compound  symmetry  observed  method  result
RaBa3Nb2O9  #143  -  PBEsol  mean atomic volume 16.6 Å³/atom
LiPbLuF6  #174  -  HSE06  ΔHf -3.30 eV per atom
BaGdTe2I  #62  -  r2SCAN+rVV10  mean atomic volume 38.9 Å³/atom
TlI  #160  TlI (Cmcm): band gap = 2.8 eV  HSE06  calculated bandgap energy 2.38 eV